First-principles data

pristine Ru(0001), RuO4 adsorbed on a full inhibitor layer of benzotriazole (bound by benzotriazole → C6H5N3*; 1.9 per nm²), less one molecule per cell,, supercell area of 1.57 nm² / transition-state theory on rev-vdW-DF2//r2SCAN+rVV10 (remark: not checked against measurements; its electronic state is in doubt; with estimated vibrations) / Arrhenius activation energy of molecular desorption (250 °C) 3.88 eV / log10 of the rate constant of molecular desorption in s⁻¹ (150 °C) -28.5 / log10 of the rate constant of molecular desorption in s⁻¹ (250 °C) -19.6 / log10 of the rate constant of molecular desorption in s⁻¹ (350 °C) -13.6
pristine Pt(111), HfCl4 adsorbed on a full inhibitor layer of ethanol (bound by EtOH → C2H5O* + ½ H2; 4.2 per nm²), less one molecule per cell,, supercell area of 1.67 nm² / transition-state theory on r2SCAN+rVV10 (remark: not checked against measurements; with estimated vibrations) / Arrhenius activation energy of molecular desorption (250 °C) 1.80 eV / log10 of the prefactor of molecular desorption in s⁻¹ (250 °C) 17.2 / log10 of the rate constant of molecular desorption in s⁻¹ (150 °C) -4.3 / log10 of the rate constant of molecular desorption in s⁻¹ (250 °C) -0.2 / log10 of the rate constant of molecular desorption in s⁻¹ (350 °C) 2.6